Computed values

Y2NiZn (P4/mmm), on the lattice of Y2AuZn by r2SCAN → near-Fermi-level density of states (DOS, window half-width ≈ 0.2 eV) 0.644 states/eV per atom, mean carrier speed at the Fermi energy 4.740 10⁵ m/s
CaRh2GaSi (I4mm), 5 GPa by rMS-RPBEl → near-Fermi-level density of states (DOS, window half-width ≈ 0.2 eV) 0.399 states/eV per atom